Task: estimate the r²SCAN on HSE06 geometries result for a V_Hf center in ordered Hf0.5Zr0.5O2 (Pc) (polar orthorhombic phase, Hf and Zr in alternate (001) planes, charge -3, spin 1/2, about C1 symmetry, nucleus: O with 2 Zr at 2.15 to 2.31 Å, 2 Hf at 2.16 to 2.26 Å and 1 O at 2.20 Å, 2.2 Å from the atom with the most spin) (remark: this charge is never the stable one).
Answer: quadrupole coupling eQVzz/h of ¹⁷O -2.56 MHz and net spin on the atom (in its Voronoi cell) 0.187 electrons